Computed values

formula & symmetry & system & theory & work function [eV] \\
\hline
Mg5In & Amm2 & (100) surface, 9.7 Å film & LDA & 3.70 \\
monoclinic Ga$_{3}$Ni$_{2}$Ca$_{3}$(010) slab & C2/m & 4.1 Å thick & HSE06 & 2.43 \\